Computed values

| crystal | symmetry | method | density of states N(E) averaged over approximately E_F ± 0.4 eV [states/eV per atom] | spin polarization near the Fermi level [%] | maximum local spin moment [Bohr magnetons] |
|---|---|---|---|---|---|
| MnFe₂Ni₂ | #123 | HISS | 0.331 | -40.22 | 4.032 |